Task: estimate the LDA result for LaGaSe$_{2}$ (P2$_{1}$/m).
Answer: theoretical lowest direct bandgap 1.603 eV